First-principles data

We ran r2SCAN on V6NiSb (Pm-3) and found that its volume-specific absorption cross-section σ_abs/V of a small sphere in H₂O (400–700 nm) is 12 μm²/μm³ and its volume-specific absorption cross-section σ_abs/V of a small sphere in H₂O (700–1350 nm) is 2.5 μm²/μm³.

We ran r2SCAN on PtCoZrMg (F4̄3m) and found that its volume-specific absorption cross-section σ_abs/V of a small sphere in H₂O (400–700 nm) is 13 μm²/μm³ and its volume-specific absorption cross-section σ_abs/V of a small sphere in H₂O (700–1350 nm) is 6.4 μm²/μm³.

When Al₆Pd₅Rh (Cmmm) is calculated with r2SCAN, the volume-specific absorption cross-section σ_abs/V of a small sphere in H₂O (400–700 nm) is 34 μm²/μm³ and the volume-specific absorption cross-section σ_abs/V of a small sphere in H₂O (700–1350 nm) is 1.8 μm²/μm³.

We ran r2SCAN on La3Ni2Rh2Si4 (Immm) and found that its volume-specific absorption cross-section σ_abs/V of a small sphere in H₂O (400–700 nm) is 19 μm²/μm³ and its volume-specific absorption cross-section σ_abs/V of a small sphere in H₂O (700–1350 nm) is 6.6 μm²/μm³.

When RhPdSe₃ (R3̄) is calculated with r2SCAN, the volume-specific absorption cross-section σ_abs/V of a small sphere in H₂O (400–700 nm) is 15 μm²/μm³ and the volume-specific absorption cross-section σ_abs/V of a small sphere in H₂O (700–1350 nm) is 5.3 μm²/μm³.

We ran r2SCAN on CrCu₃S₄ (I4̄2m) and found that its volume-specific absorption cross-section σ_abs/V of a small sphere in H₂O (400–700 nm) is 20 μm²/μm³ and its volume-specific absorption cross-section σ_abs/V of a small sphere in H₂O (700–1350 nm) is 9.1 μm²/μm³.

When Ga₅Zn₂Sr (Immm) is calculated with r2SCAN, the volume-specific absorption cross-section σ_abs/V of a small sphere in H₂O (400–700 nm) is 8.1 μm²/μm³ and the volume-specific absorption cross-section σ_abs/V of a small sphere in H₂O (700–1350 nm) is 2.0 μm²/μm³.

We ran r2SCAN on PtPd₂Mg₃ (P3̄m1) and found that its volume-specific absorption cross-section σ_abs/V of a small sphere in H₂O (400–700 nm) is 27 μm²/μm³ and its volume-specific absorption cross-section σ_abs/V of a small sphere in H₂O (700–1350 nm) is 3.5 μm²/μm³.

We ran r2SCAN on Y3CuGa3 (C2/m) and found that its volume-specific absorption cross-section σ_abs/V of a small sphere in H₂O (400–700 nm) is 21 μm²/μm³ and its volume-specific absorption cross-section σ_abs/V of a small sphere in H₂O (700–1350 nm) is 6.3 μm²/μm³.

When ZnGa2Al (P4/mmm) is calculated with r2SCAN, the volume-specific absorption cross-section σ_abs/V of a small sphere in H₂O (400–700 nm) is 2.2 μm²/μm³ and the volume-specific absorption cross-section σ_abs/V of a small sphere in H₂O (700–1350 nm) is 0.90 μm²/μm³.

We ran r²SCAN+rVV10 on Bi₅MnCe₃ (P6₃/mcm) and found that its volume-specific absorption cross-section σ_abs/V of a small sphere in H₂O (400–700 nm) is 14 μm²/μm³ and its volume-specific absorption cross-section σ_abs/V of a small sphere in H₂O (700–1350 nm) is 5.1 μm²/μm³.

We ran r2SCAN on Ag₂SbTe (Amm2) and found that its volume-specific absorption cross-section σ_abs/V of a small sphere in H₂O (400–700 nm) is 21 μm²/μm³ and its volume-specific absorption cross-section σ_abs/V of a small sphere in H₂O (700–1350 nm) is 3.7 μm²/μm³.

We ran r²SCAN+rVV10 on PbBa₅I₄ (I4/m) and found that its volume-specific absorption cross-section σ_abs/V of a small sphere in H₂O (400–700 nm) is 25 μm²/μm³ and its volume-specific absorption cross-section σ_abs/V of a small sphere in H₂O (700–1350 nm) is 16 μm²/μm³.

When Zr2Te2Se (P-3m1) is calculated with r²SCAN+rVV10, the volume-specific absorption cross-section σ_abs/V of a small sphere in H₂O (400–700 nm) is 13 μm²/μm³ and the volume-specific absorption cross-section σ_abs/V of a small sphere in H₂O (700–1350 nm) is 8.4 μm²/μm³.

We ran r2SCAN on Pd₈NbTi₂ (C2/m) and found that its volume-specific absorption cross-section σ_abs/V of a small sphere in H₂O (400–700 nm) is 8.5 μm²/μm³ and its volume-specific absorption cross-section σ_abs/V of a small sphere in H₂O (700–1350 nm) is 3.8 μm²/μm³.

We ran r2SCAN on Sc3TaCo4 (Pmmm) and found that its volume-specific absorption cross-section σ_abs/V of a small sphere in H₂O (400–700 nm) is 10 μm²/μm³ and its volume-specific absorption cross-section σ_abs/V of a small sphere in H₂O (700–1350 nm) is 6.5 μm²/μm³.

When ScAg2In (P63/mmc) is calculated with r2SCAN, the volume-specific absorption cross-section σ_abs/V of a small sphere in H₂O (400–700 nm) is 16 μm²/μm³ and the volume-specific absorption cross-section σ_abs/V of a small sphere in H₂O (700–1350 nm) is 7.4 μm²/μm³.

We ran r2SCAN on Ga₂Pt₂Y (I4/mmm) and found that its volume-specific absorption cross-section σ_abs/V of a small sphere in H₂O (400–700 nm) is 26 μm²/μm³ and its volume-specific absorption cross-section σ_abs/V of a small sphere in H₂O (700–1350 nm) is 3.7 μm²/μm³.

When Zn₆NiBa₂ (P3̄m1) is calculated with r2SCAN, the volume-specific absorption cross-section σ_abs/V of a small sphere in H₂O (400–700 nm) is 24 μm²/μm³ and the volume-specific absorption cross-section σ_abs/V of a small sphere in H₂O (700–1350 nm) is 6.1 μm²/μm³.

We ran r2SCAN on Ga₈CoY₂ (P4/mmm) and found that its volume-specific absorption cross-section σ_abs/V of a small sphere in H₂O (400–700 nm) is 11 μm²/μm³ and its volume-specific absorption cross-section σ_abs/V of a small sphere in H₂O (700–1350 nm) is 3.8 μm²/μm³.

When Ir₃La₇ (P6₃mc) is calculated with r2SCAN, the volume-specific absorption cross-section σ_abs/V of a small sphere in H₂O (400–700 nm) is 18 μm²/μm³ and the volume-specific absorption cross-section σ_abs/V of a small sphere in H₂O (700–1350 nm) is 5.1 μm²/μm³.

We ran r2SCAN on AlNbZr₂ (Cmcm) and found that its volume-specific absorption cross-section σ_abs/V of a small sphere in H₂O (400–700 nm) is 12 μm²/μm³ and its volume-specific absorption cross-section σ_abs/V of a small sphere in H₂O (700–1350 nm) is 5.4 μm²/μm³.

When Hf₅Ga₂N₃ (R3̄m) is calculated with r2SCAN, the volume-specific absorption cross-section σ_abs/V of a small sphere in H₂O (400–700 nm) is 14 μm²/μm³ and the volume-specific absorption cross-section σ_abs/V of a small sphere in H₂O (700–1350 nm) is 4.9 μm²/μm³.

When SrAgZn (Pnma) is calculated with r2SCAN, the volume-specific absorption cross-section σ_abs/V of a small sphere in H₂O (400–700 nm) is 27 μm²/μm³ and the volume-specific absorption cross-section σ_abs/V of a small sphere in H₂O (700–1350 nm) is 5.8 μm²/μm³.

When AlZn₈ (I4/mmm) is calculated with r2SCAN, the volume-specific absorption cross-section σ_abs/V of a small sphere in H₂O (400–700 nm) is 7.5 μm²/μm³ and the volume-specific absorption cross-section σ_abs/V of a small sphere in H₂O (700–1350 nm) is 0.28 μm²/μm³.

When Y4Ag3In2 (C2/m) is calculated with r2SCAN, the volume-specific absorption cross-section σ_abs/V of a small sphere in H₂O (400–700 nm) is 19 μm²/μm³ and the volume-specific absorption cross-section σ_abs/V of a small sphere in H₂O (700–1350 nm) is 5.7 μm²/μm³.

When Mg3Ir3Ga2B (P-62m) is calculated with r2SCAN, the volume-specific absorption cross-section σ_abs/V of a small sphere in H₂O (400–700 nm) is 12 μm²/μm³ and the volume-specific absorption cross-section σ_abs/V of a small sphere in H₂O (700–1350 nm) is 6.3 μm²/μm³.

When IrYO₅ (C2/c) is calculated with r2SCAN, the volume-specific absorption cross-section σ_abs/V of a small sphere in H₂O (400–700 nm) is 18 μm²/μm³ and the volume-specific absorption cross-section σ_abs/V of a small sphere in H₂O (700–1350 nm) is 3.8 μm²/μm³.

We ran r2SCAN on ordered SrMg₀.₅Zn₁.₅In₂ (P4̄m2) and found that its volume-specific absorption cross-section σ_abs/V of a small sphere in H₂O (400–700 nm) is 16 μm²/μm³ and its volume-specific absorption cross-section σ_abs/V of a small sphere in H₂O (700–1350 nm) is 6.9 μm²/μm³.

We ran r2SCAN on Ga₃Pt₄MgCa₂ (P4̄m2) and found that its volume-specific absorption cross-section σ_abs/V of a small sphere in H₂O (400–700 nm) is 26 μm²/μm³ and its volume-specific absorption cross-section σ_abs/V of a small sphere in H₂O (700–1350 nm) is 4.5 μm²/μm³.

When GaSb₄Te₇ (P3̄m1) is calculated with r²SCAN+rVV10, the volume-specific absorption cross-section σ_abs/V of a small sphere in H₂O (400–700 nm) is 7.1 μm²/μm³ and the volume-specific absorption cross-section σ_abs/V of a small sphere in H₂O (700–1350 nm) is 2.0 μm²/μm³.

We ran r2SCAN on ZnAuCuTi (F4̄3m) and found that its volume-specific absorption cross-section σ_abs/V of a small sphere in H₂O (400–700 nm) is 15 μm²/μm³ and its volume-specific absorption cross-section σ_abs/V of a small sphere in H₂O (700–1350 nm) is 6.0 μm²/μm³.